DFT results

Compound, Case, Functional, Net spin on all the C atoms [electrons], Net spin on all the Si atoms [electrons], Net spin on all the Zn atoms [electrons]
4H-SiC, "Zn_{Si}, 4H polytype, charge 0, spin 1, on the hexagonal site of Si, about Cs symmetry", PBEsol on HSE06 geometries, 1.70, 0.16, 0.14